Calculated properties

| Crystal | Space group | Case | Functional | Remark | Result |
|---|---|---|---|---|---|
| amorphous HfO2 on amorphous SiO2 | - | Si atom (bonded to 1 H at 1.45 Å and 3 O at 1.63 to 1.64 Å; bonded to the added H; 0.2 Å into the amorphous SiO2 from the interface) at interstitial H (charge -1; 0.4 Å into the amorphous SiO2 from the interface) in a stack | PBEsol ΔSCF on HSE06 geometries | atoms' shifts narrowly missed their lab check; one small model of the interface; includes a wider rearrangement of the stack; the frozen core made Si's shifts 12% too large in test molecules | core-level Si 2p binding-energy shift (relative to the same atom without the defect) -0.86 eV; initial-state part of the Si 2p shift (relative to the same atom without the defect) -0.88 eV; final-state (screening) part of the Si 2p shift (relative to the same atom without the defect) 0.02 eV |
| Si(111) with an overlayer of SiO2 (model 2) | - | Si atom (bonded to 3 Si at 2.37 to 2.38 Å; 0.0 Å from the defect's centre; 1.2 Å into the Si from the interface) at a Si dangling bond (backed by three Si, a centre of the Pb family) (charge -1; 1.2 Å into the Si from the interface) in a stack | HSE06 ΔSCF | atoms' shifts narrowly missed their lab check; one small model of the interface; the frozen core made Si's shifts 12% too large in test molecules | core-level Si 2p binding-energy shift (relative to the mean line inside the Si without the defect) -1.41 eV |
| 4H-carborundum | P63mc | vanadium atom occupying a Si lattice site, 4H polytype, charge +1, on the Si site with 4 C at 1.89 to 1.90 Å, atom: Si with 4 C at 1.87 to 1.91 Å, 3.1 Å from the defect | HSE06 ΔSCF on r2SCAN geometries | such values missed their lab check; the frozen core may make Si's shifts 10 to 20% too large | core-level Si 2p binding-energy shift (relative to the same site in the perfect crystal) 0.49 eV; core-level Si 2p binding-energy shift (relative to the mean over Si's sites in the perfect crystal) 0.48 eV |
| SiO2 on the polar faces of 4H-SiC | - | Si atom (bonded to 3 C at 1.83 to 1.88 Å; 3.5 Å from the defect's centre; 0.9 Å into the 4H-SiC from the interface at the Si face (0001) of 4H-SiC) at a C dangling bond (backed by three Si, a C adatom over a second-layer C) with N in place of the C (charge -1; spin moment 1 μB; 0.3 Å into the amorphous SiO2 from the interface at the Si face (0001) of 4H-SiC) in a stack | HSE06 ΔSCF | atoms' shifts narrowly missed their lab check; one small model of the interface; the mean of any spin-split line; its carriers may lie in a trap of the stack's own; atoms move off their sites; the frozen core made Si's shifts 12% too large in test molecules | core-level Si 2p binding-energy shift (relative to the mean line inside the 4H-SiC without the defect) -0.89 eV |
| Si0.75Ge0.25(001)/SiO2 heterostructure with the Si0.75Ge0.25 epitaxially strained to Si | - | Si atom (bonded to 3 O at 1.62 to 1.64 Å and 1 Si at 2.46 Å; 1.4 Å from the defect's centre; 3.1 Å into the amorphous SiO2 from the interface) at an O vacancy (charge 0; 1.8 Å into the amorphous SiO2 from the interface) in a stack | r2SCAN ΔSCF on HSE06 geometries | atoms' shifts narrowly missed their lab check; one small model of the interface; the alloy is an ordered stand-in; the frozen core made Si's shifts 12% too large in test molecules | core-level Si 2p binding-energy shift (relative to the same atom without the defect) -1.00 eV |
| HfO2/SiO2 gate stack on Si0.75Ge0.25(001) biaxially strained to Si | - | Si atom (bonded to 1 O at 1.64 Å, 1 P at 2.33 Å and 2 Si at 2.33 to 2.35 Å; bonded to the added P; 0.7 Å into the Si0.75Ge0.25 from the Si0.75Ge0.25/SiO2 interface at the channel's lower face) at a Si dangling bond (backed by two Ge and one Si) with P in place of the Si (charge 0; 0.5 Å into the Si0.75Ge0.25 from the Si0.75Ge0.25/SiO2 interface at the channel's lower face) in a stack | PBEsol ΔSCF on HSE06 geometries | atoms' shifts narrowly missed their lab check; one small model of the interface; the alloy is an ordered stand-in; the frozen core made Si's shifts 12% too large in test molecules | core-level Si 2p binding-energy shift (relative to the mean line inside the Si0.75Ge0.25 without the defect) 0.97 eV; initial-state part of the Si 2p shift (relative to the mean line inside the Si0.75Ge0.25 without the defect) 0.60 eV; final-state (screening) part of the Si 2p shift (relative to the mean line inside the Si0.75Ge0.25 without the defect) 0.37 eV |